Within scalar-relativistic MP2, an isolated neutral Na–Kr atom pair (lowest electronic state found, classical scattering by the repulsive part of the potential, by centre-of-mass energy) (remark: not checked against measurements) is found to have a transport cross-section σtr at E = 100 eV of 3.34 Å², a transport cross-section σtr at E = 300 eV of 1.85 Å², a transport cross-section σtr at E = 1000 eV of 0.906 Å² and a transport cross-section σtr at E = 3000 eV of 0.408 Å².
an isolated neutral Xe–Pb atom pair (lowest electronic state found, classical scattering by the repulsive part of the potential, by centre-of-mass energy) was studied in scalar-relativistic LDA (remark: not checked against measurements), where its transport cross-section σtr at E = 100 eV equals 6.40 Å², its transport cross-section σtr at E = 300 eV equals 4.10 Å², its transport cross-section σtr at E = 1000 eV equals 2.37 Å² and its transport cross-section σtr at E = 3000 eV equals 1.32 Å².
Within scalar-relativistic LDA, an isolated neutral Cl–Hg atom pair (lowest electronic state found, classical scattering by the repulsive part of the potential, by centre-of-mass energy) (remark: not checked against measurements) is found to have a transport cross-section σtr at E = 100 eV of 4.31 Å², a transport cross-section σtr at E = 300 eV of 2.69 Å², a transport cross-section σtr at E = 1000 eV of 1.47 Å² and a transport cross-section σtr at E = 3000 eV of 0.756 Å².
an isolated pair of neutral S and W atoms (lowest electronic state found, classical scattering by the repulsive part of the potential, by centre-of-mass energy) was studied in scalar-relativistic Hartree-Fock (remark: not checked against measurements), where its transport cross-section σtr at E = 100 eV equals 4.16 Å², its transport cross-section σtr at E = 300 eV equals 2.55 Å², its transport cross-section σtr at E = 1000 eV equals 1.33 Å² and its transport cross-section σtr at E = 3000 eV equals 0.684 Å².
an isolated pair of neutral Kr and Pd atoms (lowest electronic state found, classical scattering by the repulsive part of the potential, by centre-of-mass energy) was studied in scalar-relativistic CCSD(T) (remark: not checked against measurements), where its transport cross-section σtr at E = 100 eV equals 4.63 Å², its transport cross-section σtr at E = 300 eV equals 3.00 Å², its transport cross-section σtr at E = 1000 eV equals 1.69 Å² and its transport cross-section σtr at E = 3000 eV equals 0.881 Å².
an isolated neutral Rh–Sb atom pair (lowest electronic state found, classical scattering by the repulsive part of the potential, by centre-of-mass energy) was studied in scalar-relativistic CCSD(T) (remark: not checked against measurements), where its transport cross-section σtr at E = 100 eV equals 5.33 Å².
an isolated pair of neutral Si and Ru atoms (lowest electronic state found, classical scattering by the repulsive part of the potential, by centre-of-mass energy) was studied in scalar-relativistic PBE0 (remark: not checked against measurements), where its transport cross-section σtr at E = 100 eV equals 3.60 Å², its transport cross-section σtr at E = 300 eV equals 2.23 Å², its transport cross-section σtr at E = 1000 eV equals 1.12 Å² and its transport cross-section σtr at E = 3000 eV equals 0.538 Å².
Within scalar-relativistic r2SCAN, an isolated neutral Xe–Hg atom pair (lowest electronic state found, classical scattering by the repulsive part of the potential, by centre-of-mass energy) (remark: not checked against measurements) is found to have a transport cross-section σtr at E = 100 eV of 6.12 Å², a transport cross-section σtr at E = 300 eV of 3.99 Å², a transport cross-section σtr at E = 1000 eV of 2.33 Å² and a transport cross-section σtr at E = 3000 eV of 1.30 Å².
an isolated neutral Li–Co atom pair (lowest electronic state found, classical scattering by the repulsive part of the potential, by centre-of-mass energy) was studied in scalar-relativistic CCSD(T) (remark: not checked against measurements; less sure, as one determinant describes the pair poorly), where its transport cross-section σtr at E = 100 eV equals 1.43 Å², its transport cross-section σtr at E = 300 eV equals 0.724 Å², its transport cross-section σtr at E = 1000 eV equals 0.298 Å² and its transport cross-section σtr at E = 3000 eV equals 0.115 Å².
Within scalar-relativistic Hartree-Fock, an isolated neutral He–Re atom pair (lowest electronic state found, classical scattering by the repulsive part of the potential, by centre-of-mass energy) (remark: not checked against measurements) is found to have a transport cross-section σtr at E = 100 eV of 1.76 Å², a transport cross-section σtr at E = 300 eV of 0.915 Å², a transport cross-section σtr at E = 1000 eV of 0.393 Å² and a transport cross-section σtr at E = 3000 eV of 0.157 Å².
Within scalar-relativistic PBE0, an isolated neutral Si–Ta atom pair (lowest electronic state found, classical scattering by the repulsive part of the potential, by centre-of-mass energy) (remark: not checked against measurements) is found to have a transport cross-section σtr at E = 100 eV of 3.92 Å², a transport cross-section σtr at E = 300 eV of 2.41 Å², a transport cross-section σtr at E = 1000 eV of 1.24 Å² and a transport cross-section σtr at E = 3000 eV of 0.630 Å².
Within scalar-relativistic r2SCAN, an isolated neutral Zr–In atom pair (lowest electronic state found, classical scattering by the repulsive part of the potential, by centre-of-mass energy) (remark: not checked against measurements) is found to have a transport cross-section σtr at E = 100 eV of 5.25 Å², a transport cross-section σtr at E = 300 eV of 3.26 Å², a transport cross-section σtr at E = 1000 eV of 1.83 Å² and a transport cross-section σtr at E = 3000 eV of 0.982 Å².
Within scalar-relativistic LDA, an isolated neutral Sc–Au atom pair (lowest electronic state found, classical scattering by the repulsive part of the potential, by centre-of-mass energy) (remark: not checked against measurements) is found to have a transport cross-section σtr at E = 100 eV of 4.28 Å², a transport cross-section σtr at E = 300 eV of 2.74 Å², a transport cross-section σtr at E = 1000 eV of 1.55 Å² and a transport cross-section σtr at E = 3000 eV of 0.826 Å².
Within scalar-relativistic Hartree-Fock, an isolated neutral Nb–Xe atom pair (lowest electronic state found, classical scattering by the repulsive part of the potential, by centre-of-mass energy) (remark: not checked against measurements) is found to have a transport cross-section σtr at E = 100 eV of 6.03 Å², a transport cross-section σtr at E = 300 eV of 3.69 Å², a transport cross-section σtr at E = 1000 eV of 1.96 Å² and a transport cross-section σtr at E = 3000 eV of 1.05 Å².
Within scalar-relativistic r2SCAN, an isolated neutral Ti–Mn atom pair (lowest electronic state found, classical scattering by the repulsive part of the potential, by centre-of-mass energy) (remark: not checked against measurements) is found to have a transport cross-section σtr at E = 100 eV of 2.78 Å², a transport cross-section σtr at E = 300 eV of 1.76 Å², a transport cross-section σtr at E = 1000 eV of 0.984 Å² and a transport cross-section σtr at E = 3000 eV of 0.488 Å².
Within scalar-relativistic ωB97M-V, an isolated neutral Hf–Pt atom pair (lowest electronic state found, classical scattering by the repulsive part of the potential, by centre-of-mass energy) (remark: not checked against measurements) is found to have a transport cross-section σtr at E = 100 eV of 5.17 Å², a transport cross-section σtr at E = 300 eV of 3.53 Å², a transport cross-section σtr at E = 1000 eV of 2.16 Å² and a transport cross-section σtr at E = 3000 eV of 1.28 Å².
an isolated pair of neutral Cu and Cs atoms (lowest electronic state found, classical scattering by the repulsive part of the potential, by centre-of-mass energy) was studied in scalar-relativistic PBE0 (remark: not checked against measurements), where its transport cross-section σtr at E = 100 eV equals 4.41 Å², its transport cross-section σtr at E = 300 eV equals 2.82 Å², its transport cross-section σtr at E = 1000 eV equals 1.60 Å² and its transport cross-section σtr at E = 3000 eV equals 0.843 Å².
Within scalar-relativistic ωB97M-V, an isolated neutral Ti–Cd atom pair (lowest electronic state found, classical scattering by the repulsive part of the potential, by centre-of-mass energy) (remark: not checked against measurements) is found to have a transport cross-section σtr at E = 100 eV of 4.30 Å², a transport cross-section σtr at E = 300 eV of 2.58 Å², a transport cross-section σtr at E = 1000 eV of 1.40 Å² and a transport cross-section σtr at E = 3000 eV of 0.718 Å².
an isolated pair of neutral Mg and Pb atoms (lowest electronic state found, classical scattering by the repulsive part of the potential, by centre-of-mass energy) was studied in scalar-relativistic r2SCAN (remark: not checked against measurements), where its transport cross-section σtr at E = 100 eV equals 4.13 Å², its transport cross-section σtr at E = 300 eV equals 2.51 Å², its transport cross-section σtr at E = 1000 eV equals 1.28 Å² and its transport cross-section σtr at E = 3000 eV equals 0.637 Å².
an isolated neutral Ga–Rb atom pair (lowest electronic state found, classical scattering by the repulsive part of the potential, by centre-of-mass energy) was studied in scalar-relativistic CCSD(T) (remark: not checked against measurements), where its transport cross-section σtr at E = 100 eV equals 4.28 Å², its transport cross-section σtr at E = 300 eV equals 2.55 Å², its transport cross-section σtr at E = 1000 eV equals 1.40 Å² and its transport cross-section σtr at E = 3000 eV equals 0.735 Å².
Within scalar-relativistic ωB97M-V, an isolated neutral Co–Y atom pair (lowest electronic state found, classical scattering by the repulsive part of the potential, by centre-of-mass energy) (remark: not checked against measurements) is found to have a transport cross-section σtr at E = 100 eV of 3.57 Å², a transport cross-section σtr at E = 300 eV of 2.33 Å², a transport cross-section σtr at E = 1000 eV of 1.35 Å² and a transport cross-section σtr at E = 3000 eV of 0.701 Å².
an isolated pair of neutral Al and Sn atoms (lowest electronic state found, classical scattering by the repulsive part of the potential, by centre-of-mass energy) was studied in scalar-relativistic ωB97M-V (remark: not checked against measurements; the basis may hold a barely bound electron too tightly), where its transport cross-section σtr at E = 3000 eV equals 0.558 Å².
Within scalar-relativistic MP2, an isolated neutral Co–Xe atom pair (lowest electronic state found, classical scattering by the repulsive part of the potential, by centre-of-mass energy) (remark: not checked against measurements; less sure, as one determinant describes the pair poorly; far from CCSD(T), as second order isn't enough) is found to have a transport cross-section σtr at E = 100 eV of 4.38 Å².
Within scalar-relativistic LDA, an isolated neutral O–Cr atom pair (lowest electronic state found, classical scattering by the repulsive part of the potential, by centre-of-mass energy) (remark: not checked against measurements) is found to have a transport cross-section σtr at E = 100 eV of 1.92 Å², a transport cross-section σtr at E = 300 eV of 1.16 Å², a transport cross-section σtr at E = 1000 eV of 0.576 Å² and a transport cross-section σtr at E = 3000 eV of 0.241 Å².